At the HISS level, tetragonal LiMn2GaO4 (space group I-42m, #121) (remark: not the ground state) shows a hole eff. mass (directional harmonic avg.) of 1.401 m_0 and a highest spin moment of any atom of 4.295 Bohr magnetons.
According to DFT (LDA), monoclinic BaSiS3 (space group C2/m, #12) has a hole eff. mass (directional harmonic avg.) of 1.663 m_0.
According to DFT (r2SCAN), orthorhombic Sc2WN4 (space group Fddd, #70) has a hole eff. mass (directional harmonic avg.) of 0.953 m_0.
According to r²SCAN+D3(BJ), monoclinic K2CaSnO4 (space group P2/m, #10) (remark: doubtful) has a hole eff. mass (directional harmonic avg.) of 1.374 m_0.
At the hybrid DFT (HSE06) level, Zn3CdHg2Se4Te2 (space group Cm) (remark: doubtful: the gap is so narrow that the bands may be inverted) shows a hole eff. mass (directional harmonic avg.) of 0.138 m_0.
According to N12, GaGe2P (space group I-42d) has a hole eff. mass (directional harmonic avg.) of 0.083 m_0.
According to DFT-PBEsol, Rb2KCl3 (space group P-3m1) has a hole eff. mass (directional harmonic avg.) of 1.620 m_0, a Hill shear modulus of 8.85 GPa, a polycrystalline Young's modulus (Hill) of 22.67 GPa, an elastic modulus C11 of 28.27 GPa and an elastic modulus C12 of 9.65 GPa.
At the DFT-PBEsol level, tetragonal MgZnCuInS4 (space group I-4, #82) shows a hole eff. mass (directional harmonic avg.) of 0.448 m_0, a Hill shear modulus of 25.07 GPa, a polycrystalline Young's modulus (Hill) of 67.34 GPa, a largest normal-mode wavenumber at the simulation cell's Brillouin-zone center of 350.7 1/cm, an energy of mixing ΔE_mix (reference states: Mg2CuInS4 and Zn2CuInS4, both in space group I-42m) of 0.695 meV atom⁻¹ and a polycrystalline Poisson's ratio ν (Hill average) of 0.343.
At the DFT-PBEsol level, trigonal Ca2SeH2 (space group P-3m1, #164) shows a hole eff. mass (directional harmonic avg.) of 0.438 m_0, a Hill shear modulus of 32.49 GPa, a polycrystalline Young's modulus (Hill) of 79.38 GPa, an elastic modulus C11 of 83.34 GPa and an elastic modulus C12 of 23.24 GPa.
At the optPBE-vdW level, Ag2InGaSSe3 (space group P1) (remark: doubtful: the gap is so narrow that the bands may be inverted) shows a hole eff. mass (directional harmonic avg.) of 0.112 m_0.
According to TM, triclinic BaAg2SiS3Se (space group P1, #1) has a hole eff. mass (directional harmonic avg.) of 0.410 m_0.
According to DFT (r2SCAN), hexagonal NaBeP (space group P-6m2, #187) (remark: doubtful) has a hole eff. mass (directional harmonic avg.) of 0.609 m_0.
At the PBEsol+D3(BJ) level, InGa4P2As3 (space group R3m) shows a hole eff. mass (directional harmonic avg.) of 0.089 m_0.
At the TASK level, trigonal CdHgZn2Se4 (space group P3m1, #156) shows a hole eff. mass (directional harmonic avg.) of 0.349 m_0.
At the rVV10 level, monoclinic MgV2Br6 (space group C2/m, #12) (remark: not the ground state; doubtful) shows a hole eff. mass (directional harmonic avg.) of 4.808 m_0.
At the DFT (r2SCAN) level, tetragonal CuAgZnSiS4 (space group I-4, #82) shows a hole eff. mass (directional harmonic avg.) of 0.592 m_0.
At the DFT-PBEsol level, cubic LiScNiSn (space group F-43m, #216) shows a hole eff. mass (directional harmonic avg.) of 0.380 m_0, a Hill shear modulus of 71.09 GPa, a polycrystalline Young's modulus (Hill) of 172.6 GPa, an elastic modulus C11 of 170.2 GPa and an elastic modulus C12 of 65.82 GPa.
According to DFT (LDA), antiperovskite Mg3NBi has a hole eff. mass (directional harmonic avg.) of 0.133 m_0, a Hill shear modulus of 61.96 GPa, a polycrystalline Young's modulus (Hill) of 149.2 GPa, an elastic modulus C11 of 149.6 GPa and an elastic modulus C12 of 51.17 GPa.
At the r²SCAN+D3(BJ)-ATM level, orthorhombic Mg2GeO4 (space group Imma, #74) (remark: doubtful) shows a hole eff. mass (directional harmonic avg.) of 3.234 m_0.
At the optB88-vdW level, monoclinic Na2Hg2TeSe (space group C2/m, #12) shows a hole eff. mass (directional harmonic avg.) of 0.424 m_0.
According to OFR2, monoclinic AgAl2Te3I (space group Cm, #8) (remark: doubtful) has a hole eff. mass (directional harmonic avg.) of 0.626 m_0.
According to DFT-PBEsol, orthorhombic ScGaAl3N5 (space group Imm2, #44) (remark: doubtful) has a hole eff. mass (directional harmonic avg.) of 0.995 m_0.
At the DFT (r2SCAN) level, CsK2TlF4 (space group Cm) shows a hole eff. mass (directional harmonic avg.) of 0.858 m_0, a largest normal-mode wavenumber at the simulation cell's Brillouin-zone center of 236.0 1/cm and an energy of mixing ΔE_mix (reference states: Cs3TlF4 and K3TlF4, both in space group R3m) of 39.18 meV atom⁻¹.
At the DFT-PBEsol level, monoclinic Cd2HgZnTe4 (space group Pm, #6) shows a hole eff. mass (directional harmonic avg.) of 0.094 m_0, a Hill shear modulus of 15.43 GPa, a polycrystalline Young's modulus (Hill) of 41.35 GPa, a largest normal-mode wavenumber at the simulation cell's Brillouin-zone center of 172.7 1/cm, an energy of mixing ΔE_mix (reference states: Cd3ZnTe4 and Hg3ZnTe4, both in space group Pm) of 2.145 meV atom⁻¹ and a polycrystalline Poisson's ratio ν (Hill average) of 0.339.